With r2SCAN on r2SCAN+rVV10 geometries, we obtain for a surface O atom (bonded to Si, and to In of the adsorbate; 0.8 Å below the adsorbate-free surface's top heavy atom) beside reacted InMe3 (split into C2H6In (on O) and CH3 (on Si)) on dried non-crystalline SiO2 with strained, surface-exposed Si and free OH at an areal density of 1.4 nm⁻² (areal coverage of 0.69 per square nanometer) (remark: one small patch, and a learned potential made the glass; the surface is metastable, as it has a lower form; other products may be lower) a net Bader charge of the oxygen atom in the ground state of -1.48 e and a Bader charge on O in the core-hole state, including the charge of the hole of -0.84 e.